With DFT (r2SCAN), we obtain for Rb4H2O2BrCl (No. 6) a Rb-site bond distance averaged over the first neighbor shell of 3.037 Å.